First-principles data

tetragonal ordered In$_{0.25}$Ga$_{0.25}$Al$_{0.5}$N in P$\bar{4}$2m, tetragonal; PBE; unit-cell edge length a 4.598 angstrom; lattice constant c 4.593 angstrom; crystallographic density D$_{x}$ 5.036 g cm⁻³; mean nearest-neighbour (NN) spacing 1.960 angstrom; shortest bond length from Ga to its first coordination sphere 1.993 angstrom; longest center-to-vertex distance in the Ga coordination polyhedron 1.993 angstrom
trigonal HfTaV$_{4}$N$_{6}$ in P3m1, (10$\bar{1}$0) in-plane biaxial strain of -1.6%; revPBE; calculated VBM–CBM gap 0.00 eV
tetragonal Ge$_{3}$Si in P$\bar{4}$m2, (100) in-plane biaxial strain of -1%; rVV10 (remark: without LO-TO splitting); highest optical phonon frequency at Γ 383 1/cm
ScSbSeTe$_{2}$, isolated sheet; PBE (remark: doubtful); CBM depth below vacuum 4.97 eV
monoclinic LuGa$_{3}$O$_{6}$ in Cm, (010) in-plane biaxial strain of -1.2%; SevenNet-0 (machine-learned potential); mean atomic volume 11.9 Å^3/atom
rock-salt TaC in Fm-3m; MS2; electronic DOS in a window of about ±0.2 eV centered on the Fermi energy 0.302 states/eV per atom; average Fermi velocity 9.880 10⁵ m/s
tetragonal Co$_{6}$SnGeC$_{2}$ in P4/mmm; PW91; electronic DOS in a window of about ±0.2 eV centered on the Fermi energy 0.821 states/eV per atom; spin polarisation of the electronic states near the Fermi level -5.64 %; largest local magnetic moment (spin contribution) 0.410 μ_B
orthorhombic GeIn$_{2}$S$_{2}$Te$_{2}$ in Imm2; PET-OMat-S (machine-learned potential) (remark: without LO-TO splitting); highest optical phonon frequency at Γ 266 1/cm
monoclinic Sn$_{3}$GeO$_{8}$ in C2/m; PBEsol; CBM effective mass 0.18 m0
hexagonal Mo$_{2}$SSe$_{3}$ in P$\bar{6}$m2, (0001) in-plane biaxial strain of +0.75%; GFN1-xTB (tight binding) (remark: doubtful: it relaxed to a cell whose proportions differ from the given one's by over 8%); mean atomic volume 19.9 Å^3/atom
SnCd3Se3Te in P4mm; LDA; electronic DOS in a window of about ±0.2 eV centered on the Fermi energy 0.212 states/eV per atom
tetragonal TaP in I4$_{1}$md; LDA; mean atomic volume 15.3 Å^3/atom
rhombohedral InGaZnO$_{4}$ in R3m, (0001) biaxial strain, ε$_{∥}$ = +2.4%, ε$_{⊥}$ = 0; PET-OMAD-S (machine-learned potential); energy relative to the unstrained structure 15.05 meV per atom; mean in-plane normal stress in the tension-positive convention 8.076 GPa
rhombohedral TiTaCo$_{8}$Cu$_{2}$ in R3m, -1% axial strain in the [0001] direction; PBE (remark: doubtful); net spin moment 0.50 μB/atom
rhombohedral GaAlAsSb in R3m, with the lattice vectors of GaAlPSb; PBE; direction-averaged hole mass m$_{h}$ (harmonic mean) 0.130 m0
trigonal Pb$_{3}$Si$_{5}$C$_{4}$Ge$_{4}$ in P3m1, P = 5 GPa; WC; electronic DOS in a window of about ±0.4 eV centered on the Fermi energy 0.176 states/eV per atom
cubic Pt$_{2}$Co$_{21}$B$_{6}$ in Fm$\bar{3}$m; rSCAN; net spin moment 1.11 μB/atom
PbMgFeH6 in F-43m, at 16 GPa; revPBE; CBM effective mass 0.73 m0
tetragonal ZrGeO$_{4}$ in I$\bar{4}$m2; PBEsol (remark: doubtful); direction-averaged hole mass m$_{h}$ (harmonic mean) 5.491 m0
cubic BaCaTi$_{2}$O$_{6}$ in Fm$\bar{3}$m, (110) in-plane biaxial strain of +2%; PBEsol; mean atomic volume 12.3 Å^3/atom
trigonal SiGe$_{3}$O$_{8}$ in P3m1; PBE; unit-cell edge length a 5.594 angstrom; lattice constant c 9.163 angstrom; crystallographic density D$_{x}$ 2.500 g cm⁻³; mean nearest-neighbour (NN) spacing 1.693 angstrom
trigonal TiTaNbC$_{3}$ in P3m1; PBEsol; electronic DOS in a window of about ±0.4 eV centered on the Fermi energy 0.318 states/eV per atom
monoclinic HfZr$_{2}$TiO$_{8}$ in Pm; PBE; unit-cell edge length a 5.585 angstrom; lattice parameter b 3.351 angstrom; lattice constant c 6.476 angstrom; crystallographic density D$_{x}$ 7.382 g cm⁻³; mean nearest-neighbour (NN) spacing 2.057 angstrom; β (conventional cell) 95.12 deg
rhombohedral Ge$_{3}$Si$_{3}$N$_{8}$ in R3, +1% strain along the [0001] axis, no transverse cell relaxation; HSE06@PBE; calculated VBM–CBM gap 4.17 eV
InSbAl2N4 in Pm; PBEsol; average Sb-site bond length (4 nearest neighbors) 2.197 angstrom
hexagonal CaMg$_{4}$Y in P$\bar{6}$m2, (0001) in-plane biaxial strain of -0.8%; PBEsol; mean atomic volume 26.0 Å^3/atom
Pt2Cu3 in P63/mmc; r2SCAN+SOC (remark: doubtful: it includes the strain energy of another functional's geometry); formation energy per atom 0.31 eV/atom
MgCuO2 in Pmn21; r2SCAN; net spin moment 0.25 μB/atom
monoclinic ZrTiV$_{2}$Co$_{4}$Si$_{4}$ in Pm; PBE; calculated VBM–CBM gap 0.00 eV
orthorhombic In$_{3}$P$_{2}$Sb in Imm2; PBE+D3(BJ) (remark: doubtful); Debye temperature (elastic) 247.7 K
monoclinic Nb$_{6}$Co$_{11}$B$_{5}$ in C2/m; PBE; largest local magnetic moment (spin contribution) 1.270 μ_B
tetragonal Lu$_{2}$Pd$_{2}$Sn in P4/mbm, with the lattice vectors of Lu$_{2}$Pd$_{2}$Pb; r2SCAN; electronic DOS in a window of about ±0.2 eV centered on the Fermi energy 0.464 states/eV per atom